Computed values

We ran PET-OMat-S (machine-learned potential) on a tetragonal ordered Cd₀.₂Zn₀.₈Se(100) slab (I4̄m2) (slab thickness = 4.0 Å) and found that its surface energy per unit area is 0.23 J/m².
We ran DFT (PBEsol) on the (001) surface of GaBi (P4/nmm) (9.4 Å film) and found that its mean NN distance is 2.887 Å, its separation of the film's two opposite outermost atomic planes is 8.075 Å and its separation of the closest pair of atoms is 2.861 Å.
We ran DFT (PBEsol) on P at the O position (site 2 of 2) in inverse trirutile iron tellurate (with 8.33% phosphorus) and found that its electronic DOS in a window of about ±0.4 eV centered on the Fermi energy is 0.553 states/eV per atom and its near-E_F spin polarization is -42.36 %.
We ran DFT (PBE) on Al2CS (R3m) (remark: without LO-TO splitting) and found that its highest phonon wavenumber at q = 0 (without LO–TO splitting) is 719 1/cm.
We ran DFT (PBEsol) on Cd6S5Se (Cm) and found that its V/N is 25.4 Å³ per atom.
We ran PET-OMAD-S (machine-learned potential) on a magnesium oxide(001) slab (slab thickness = 6.3 Å) and found that its surface energy per unit area is 0.99 J/m². Experimentally, it has a surface energy of 1.2 J/m² ((001) face, extrapolated to 0 K, cleavage or contact angle).
We ran DFT (PBEsol) on a neutral vacancy on the Si sublattice in tetragonal ordered CdSi₀.₅Ge₀.₅As₂ (I4̄) (vs. pure elements, 32 atoms/cell) and found that its E_form is 2.53 eV.
We ran DFT (PBEsol) on Pb substituting for Bi in monoclinic BiVO4 (C2/c) (1 in 4) and found that its theoretical largest spacing between adjacent energy levels near the Fermi level is 1.666 eV and its theoretical electronic gap between occupied and empty levels is 0.000 eV.
When Au substituting for Ru in TaRu3 (Pm-3m) (1 in 24) is calculated with SevenNet-0 (machine-learned potential), the substitutional energy is 0.69 eV.
When N substituting for O (4-fold site) in InAl3O6 (R3) (16.7% N) is calculated with DFT (PBEsol), the a-axis length is 5.018 Å, the c-axis length is 13.40 Å, the ⟨d_NN⟩ (dopant site, 4-fold coordination) is 2.018 Å and the atomic volume change ΔΩ/Ω_0 is 2.272 %.
We ran GW (G0W0 from PBE) on cubic boron arsenide and found that its theoretical VBM–CBM gap is 1.63 eV. When BAs (F-43m) is measured, the band gap is 1.81 eV (cubic).
When orthorhombic ordered Zn₀.₂Hg₀.₈S (F222) is calculated with DFT (PBE), the a-axis length is 5.858 Å, the unit cell dimension b is 5.855 Å, the c-axis length is 29.75 Å, the ρ is 6.691 g/cm^3, the mean NN distance is 2.533 Å and the mean separation ⟨d⟩ between zinc and its 4 closest neighbors is 2.405 Å.